First-principles data

Task: estimate the rSCAN result for CaBi3 (space group Pm-3m) (on the lattice of BaBi3) (remark: doubtful).
Answer: density of states N(E) averaged over approximately EF ± 0.2 eV 0.467 states/eV per atom and mean Fermi velocity ⟨vF⟩ 9.668 10⁵ m/s

Q: What does PBEsol give for strontium chromium rhenium oxide (space group Fm3̄m, #225) (remark: doubtful)?
A: The density of states N(E) averaged over approximately EF ± 0.2 eV is 0.524 states/eV per atom.

Task: estimate the PBE result for Ga₃Pd₇ (space group C2/m, #12) (biaxial ε∥ = -1%, (001) plane).
Answer: density of states N(E) averaged over approximately EF ± 0.2 eV 0.297 states/eV per atom, E_strain 2.087 meV atom⁻¹ and mean in-plane normal stress in the tension-positive convention -2.286 GPa

Task: estimate the optB88-vdW result for Y₄LaMg₅ (space group P4/mmm, #123).
Answer: density of states N(E) averaged over approximately EF ± 0.2 eV 1.219 states/eV per atom

Task: estimate the r²SCAN result for Cu₃VTi₂ (space group P3m1, #156) (pressurized to 4 GPa).
Answer: density of states N(E) averaged over approximately EF ± 0.2 eV 0.898 states/eV per atom

Q: What does r²SCAN give for SnSi₃ (space group P3m1, #156) (at the lattice parameters of GeSi₃)?
A: The density of states N(E) averaged over approximately EF ± 0.2 eV is 0.073 states/eV per atom.

Task: estimate the MS2 result for L10 ZnPt.
Answer: density of states N(E) averaged over approximately EF ± 0.2 eV 0.227 states/eV per atom and mean Fermi velocity ⟨vF⟩ 11.09 10⁵ m/s

Task: estimate the r²SCAN result for Ge₂Ga₂Te₅ (space group P3̄m1, #164).
Answer: density of states N(E) averaged over approximately EF ± 0.2 eV 0.320 states/eV per atom